{"formula": "CdAg₄Ge₂S₇", "sg": "Cc", "case": "silicon dopant on a sulfur site (SiS) (site 7 of 7), 1 in 14", "xc": "DFT-r2SCAN", "substitutional energy [eV]": 2.46}
{"formula": "GaAl₃TeSeS₂", "sg": "Cm", "xc": "HSE06+D3(BJ)", "remark": "doubtful: it includes the strain energy of another functional's geometry", "ΔH_mix relative to Ga₄TeSeS₂ (Cm) and Al₄TeSeS₂ (Cm) [meV per atom]": -27.53}
{"formula": "PdAl", "sg": "P213", "case": "W substituting for Pd, 1 in 16", "xc": "OFR2", "D(E) averaged from about 0.4 eV below to about 0.4 eV above EF [states/eV per atom]": 0.341}
{"formula": "Ge₇S₂Te₅", "sg": "Cm", "case": "neutral sulfur-on-tellurium antisite (STe) (site 1 of 5), 56-atom cell, from the pure elements", "xc": "DFT-PBEsol", "E_form [eV]": -0.20}
{"formula": "ZnV2O4", "sg": "I41/amd", "case": "P substituting for Zn, 1 in 4", "xc": "DFT-r2SCAN", "remark": "not the ground state; doubtful", "D(E) averaged from about 0.4 eV below to about 0.4 eV above EF [states/eV per atom]": 0.303, "spin polarisation near the Fermi level [%]": 43.21, "total spin moment per cell [μ_B]": 8.986, "largest single-site spin moment (m_max) [μ_B]": 1.986}
{"formula": "Pb₄ZrHf₃Mg₈", "sg": "I4/mmm", "xc": "DFT-PBEsol", "D(E) averaged from about 0.4 eV below to about 0.4 eV above EF [states/eV per atom]": 0.505, "VRH shear modulus G [GPa]": 44.28, "Young's modulus (Voigt–Reuss–Hill average) [GPa]": 109.1, "highest phonon frequency at q = 0 for the cell used in the calculation [cm-1]": 275.6, "ΔH_mix relative to Mg₂HfPb (P4/mmm) and Mg₂ZrPb (P4/mmm) [meV per atom]": -0.006, "Poisson's ratio (Voigt–Reuss–Hill average)": 0.232}
{"formula": "In₅Ag₁₂Au₂", "case": "(100) slab, about 13 Å thick (on the ordered crystal's own axes), with Sn for the outermost In", "xc": "DFT-HSE06", "D(E) averaged from about 0.2 eV below to about 0.2 eV above EF [states/eV per atom]": 0.286}
{"formula": "V9W", "sg": "P21/m", "case": "(010) surface, 4.2 Å film", "xc": "DFT-HSE06", "E_vac − EF [eV]": 4.77}
{"formula": "SnCdPAs", "sg": "I2₁2₁2₁", "case": "silicon dopant on an arsenic site (SiAs), 1 in 10", "xc": "DFT-r2SCAN", "remark": "doubtful", "substitutional energy [eV]": 1.61}
{"formula": "CoGaGe", "sg": "F-43m", "xc": "DFT-PBEsol", "formation enthalpy [eV per atom]": -0.21}
{"formula": "V₂Sc₂O₇", "sg": "C2/m", "case": "(010) surface plane, 8.9 Å film", "xc": "DFT-r2SCAN", "specific surface energy [J m⁻²]": 1.41}
{"formula": "MoSi₅C₆", "sg": "P3m1", "case": "neutral silicon vacancy (VSi) (site 3 of 5), 48-atom cell", "xc": "DFT-PBEsol", "D(E) averaged from about 0.4 eV below to about 0.4 eV above EF [states/eV per atom]": 0.220}